Computed values

Formula & Space group & Case & Method & Remark & Result \\
\hline
a-In–Ga–Zn–O with cation ratio In:Ga:Zn = 4:1:1 & - & O atom (neighbours Ga at 1.88 Å (which has 4 O), Zn at 1.93 Å (4 O), Zn at 2.00 Å (4 O), In at 2.39 Å (6 O)), defect-free, quenched sample 7, 1 eV broadening, energy scale calibrated to ZnO's measured peak & r²SCAN with half a core hole & such values missed their lab check; a learned potential made the glass & photon energy at which the O K-edge absorption cross section first reaches 0.25 Mb 532.43 eV; O K-edge XAS centroid (528–548 eV) 538.92 eV; position of the 1st of 3 absorption peaks at the O K edge 534.7 eV; photon energy of O K-edge absorption peak 2 of 3 538.0 eV; O K-edge XAS peak energy E$_{peak}$ (3rd of 3) 544.8 eV \\
Ni at the Σ13 (431)[-111] symmetric tilt grain boundary in bcc Mo & - & substituting for Mo, 0.99 solute atoms per nm² & r2SCAN & - & nearest-neighbour Ni–Mo spacing (minimum) 2.43 angstrom; net Bader charge of the Ni solute atom -0.70 e; expansion normal to the boundary relative to the clean boundary -0.06 angstrom \\
Ru & Fm$\bar{3}$m, no. 225 & under a constant hydrostatic pressure of 4 GPa, in tension along [100], other stresses relaxed, stress and strain counted from the hydrostatic state & RPBE & past the first instability in r2SCAN & true stress in tension at 7.5% strain 23.1 GPa; true stress in tension at 10% strain 29.6 GPa; true stress in tension at 12.5% strain 35.4 GPa; true stress in tension at 15% strain 40.2 GPa; true stress in tension at 17.5% strain 43.6 GPa; true stress in tension at 20% strain 45.8 GPa \\
4H-SiC & P63mc & F on C's site next to Sc on Si's site, 4H polytype, charge 0, on the C site with 4 Si at 1.89 Å and the Si site with 4 C at 1.89 to 1.90 Å, atom: Sc with 1 F at 2.01 Å and 3 C at 2.11 to 2.12 Å, part of the defect & r²SCAN ΔSCF & such values missed their lab check, which had only other elements & Sc 2p XPS chemical shift vs. Sc on the Si site (q = -1) 1.03 eV; initial-state component of the Sc 2p XPS chemical shift, referenced to scandium substituting for silicon in the -1 charge state 1.14 eV; final-state contribution to the Sc 2p core-level shift relative to Sc on the Si site in charge state -1 -0.11 eV \\
gaseous CrO2I2 & - & name: diiododioxochromium & binary-encounter-Bethe (BEB) theory on G0W0 levels//ωB97X-D3(BJ) & not checked against measurements & total electron-impact ionization cross section at 10 eV 0.0117 Å²; total electron-impact ionization cross section at 12 eV 1.06 Å²; total electron-impact ionization cross section at 15 eV 3.59 Å²; total electron-impact ionization cross section at 20 eV 7.48 Å²; total electron-impact ionization cross section at 30 eV 12.3 Å²; total electron-impact ionization cross section at 50 eV 15.8 Å² \\
gaseous SbMe2(NiPr2) & - & name: (diisopropylamido)dimethylantimony & ωB97X-D3(BJ) & - & zero-point energy E$_{ZP}$ 7.322 eV \\
cluster of 2 Nb atoms on the bare InP(110) surface & - & lowest form found, including any reaction with the surface & PBEsol & the same calculation in r2SCAN+rVV10 missed its lab check; an atom lies within the surface; the lowest form lies wholly beneath the top layer; it reacts with the surface, and a lower structure may well be missing; the program warned about an electronic state & mean adsorption energy per atom relative to free atoms (positive = exothermic) 7.08 eV \\
freestanding (001)-oriented tetragonal Hf$_{0.5}$Zr$_{0.5}$O$_2$ (P42/nmc) thin film with a thickness of 6 cation layers & - & indexed on a 3.6 × 3.6 × 5.2 Å cell, Hf and Zr in alternate planes, with 2 × (O added as a peroxide) on each face per 26 Å² cell & HSE06 on r²SCAN+rVV10 geometries & not checked against measurements; it may have no barrier to the lower form; only metastable & E$_{surf}$ (mean of both faces, relative to the crystal and free O2 at 0 K) 1.94 J/m2; relative energy (references: bulk monoclinic P21/c and free O$_2$, 0 K) 641.8 meV per cation; vacuum-level difference ΔE$_{vac}$ between the two sides (absolute value) 0.00 eV \\
O4 Si1 Zr1 & I4$_1$/amd, no. 141 & point defect H$_{i}$, net spin 1 μB at charge 0 and 0 μB at charge -1, in a metastable form at charge 0 & r²SCAN + one-dimensional multiphonon theory with HSE06 coupling & one charge is never the lowest (negative U); one vibration describes it poorly; such values missed their lab check badly, and real capture can be far faster & σ$_n$ (direct multiphonon, 300 K, q = 0) 4.8e-15 cm² \\
amorphous HfO$_2$ bearing 6.7 OH groups per square nanometer & - & surface Hf atom (bonded to 7 O; 2.6 Å below the adsorbate-free surface's top heavy atom) beside intact adsorbed Ta(NMe2)5, coverage 0.84 per nm² & r²SCAN ΔSCF on r²SCAN+rVV10 geometries & its lab check passed, but had no case like this; one small patch, and a learned potential made the glass; its calibration, in a metal, may not carry over; a bond of the surface opens; less sure for a transition metal in a compound & binding energy E$_b$ of the hafnium 4f7/2 level with respect to the vacuum level of the surface without adsorbates (calibrated to one measured line) 21.05 eV \\
bare diamond(100), with symmetric dimers (2×1) & - & O atom (in C2H3O2; bonded to C, and to C of the surface; one of 2 alike) of reacted acetic acid (split into C2H3O2 (on C) and H (on C)), coverage 0.99 per nm² & r²SCAN on r²SCAN+rVV10 geometries & other products may be lower & net Bader charge of the oxygen atom in the ground state -0.99 e; final-state partial charge on O from Bader analysis, including the charge of the core hole -0.60 e; Bader electron gain ΔN of the adsorbate in response to core ionization (overestimates the transferred charge) 0.47; highest minus lowest initial-state O 1s core-level shift (CLS) among like atoms 0.26 eV \\
germanium (space group Fd-3m) with a substitutional vanadium concentration of 1.4×10²¹ atoms/cm³ (3.12 at.%) & - & periodic array of neutral dopants, at the undoped r2SCAN lattice, no spin-orbit coupling, conduction band edge taken at L & TASK on r²SCAN geometries & not checked against measurements & free-hole-to-acceptor ratio p/N$_A$ 1 \\